TlPb2PuCl8 (space group Pmmm) was studied in r2SCAN+rVV10 shifted to the HSE06 gap, where its onset of direct absorption at 1 per μm equals 4.98 eV, its computed onset above band gap equals 1.81 eV, its onset of direct absorption at 10 per μm equals 5.97 eV, its direct absorption at 589 nm equals 0.00 per μm and its efficiency of an ideal solar cell 0.5 μm thick by direct absorption equals 0.2 %.
SrPt2ZnAl (space group I-4m2) was studied in r²SCAN, where its plasma frequency equals 5.56 eV, its rms Fermi velocity equals 7.79 ×10⁵ m/s, its resistivity times mean free path equals 13.4 ×10⁻¹⁶ Ω m², its lowest plasma frequency equals 5.38 eV, its highest plasma frequency equals 5.64 eV and its resistivity times mean free path along best axis equals 12.5 ×10⁻¹⁶ Ω m².
Pr2Pd2O7 (space group Fd-3m) was studied in r²SCAN, where its electron density of states mass equals 1.6 m_e, its effective density of conduction states at 300 K equals 4.9e+19 per cm³, its distance to the next conduction band equals 0.00 eV, its hole mass equals 1.9 m_e, its hole density of states mass equals 6.0 m_e and its effective density of valence states at 300 K equals 3.6e+20 per cm³.
Li2Y2PaS6 (space group C2/m) was studied in r²SCAN, where its sizes of spin moments (with spin-orbit coupling, Pa) equals 0.81 μB and its net spin moment (with spin-orbit coupling) equals 0.93 μB per formula unit.